DFT results

* ErIr2Pt(311) surface (space group P4/mmm): GGA-PBEsol surface energy 2.11 J/m²
* NaCl-type GdN, (100) facet: r2SCAN+rVV10 surface energy 1.23 J/m²
* ZrN (space group P63/mmc), (20-21) surface: r²SCAN surface energy 2.17 J/m²
* Ta$_{5}$Ga$_{2}$N (space group I4/mmm), (118) facet: r²SCAN surface energy 2.02 J/m²
* Zr3P (space group Pnma), (122) surface: GGA-PBEsol surface energy 1.94 J/m²
* ordered In$_{0.8}$Ga$_{0.2}$N (space group Cmc2$_{1}$), (100) facet: r²SCAN surface energy 1.54 J/m²
* NbW$_{9}$ (space group Cmmm), (110) facet: r²SCAN surface energy 3.72 J/m²
* ScRh4Si2 (space group Pnma), (111) surface: r²SCAN surface energy 2.17 J/m²
* SrCuAlSi$_{2}$S$_{7}$ (space group P3$_{1}$), (11-20) facet: r²SCAN (remark: perhaps lowered by a distortion) surface energy 0.48 J/m²
* MgZr3N (space group Pm-3m), (221) surface: r2SCAN+rVV10 surface energy 2.17 J/m²
* Hf$_{6}$IrSb$_{2}$ (space group P-62m), (21-30) facet: r²SCAN surface energy 1.75 J/m²
* Ta$_{2}$N$_{3}$F (space group P2$_{1}$), (100) facet: r²SCAN surface energy 1.09 J/m²
* beta-tridymite SiO$_{2}$, (0001) facet: r²SCAN surface energy 1.77 J/m²; vs measured: SiO2 (phase not stated): mean surface energy 0.3 J/m²